Computed values

Y5Ge3 (P6_3/mcm), Co_Ge, Co doping level: 8.33% | r2SCAN+SOC | electronic density of states near the Fermi level (within about 0.4 eV) 0.595 states/eV per atom
Sr2AuCu3Sn4 (P-4m2) | DFT-r2SCAN | electronic density of states near the Fermi level (within about 0.4 eV) 0.401 states/eV per atom
ordered IrAsTe0.5Se0.5 (P2_1) | MS2 | mean atomic volume 18 Å³/atom
KRhSe2 (R3m), Mn_Rh, Mn doping level: 25% | DFT-HSE06 | calculated widest gap in the density of states around EF 0.619 eV | calculated HOMO-LUMO energy gap ΔEHL 0.000 eV | total magnetic moment per cell 4 μB | largest atomic spin magnetic moment 4.234 μB
HfPd2Cu, (100) slab, ~8 Å thick ({110} of the parent tetragonal lattice) | DFT-HSE06 | work function Φ 4.1 eV
anti-ReO3 copper nitride, Sc_Cu, substituted fraction x = 1/24 | vdW-DF-cx (remark: doubtful: the moment doesn't fit the electron count, so bands are partly filled on this k-mesh) | total magnetic moment per cell 0.695 μB | largest atomic spin magnetic moment 0.227 μB
SrCF (C2/m), B_C, substituted fraction x = 1/8 | DFT-PBEsol (remark: doubtful: the cell isn't fully relaxed) | calculated widest gap in the density of states around EF 1.413 eV | calculated HOMO-LUMO energy gap ΔEHL 0.990 eV
zirconium ditelluride (C2/m) | DFT-HSE06 | electronic density of states near the Fermi level (within about 0.4 eV) 0.251 states/eV per atom
Hf2Pt2GaBi, (110) slab, with a thickness of about 9 Å | SG4 | work function Φ 4.0 eV
Mo3Ir (Pm-3n) | r2SCAN+rVV10 | electronic density of states near the Fermi level (within about 0.4 eV) 1.064 states/eV per atom
CsReF6 (R-3), (11-20)-oriented surface, 12.1 Å slab | DFT-r2SCAN | largest atomic spin magnetic moment 1.111 μB
BaPdZn2 (Cmcm) | DFT-r2SCAN | mean atomic volume 23 Å³/atom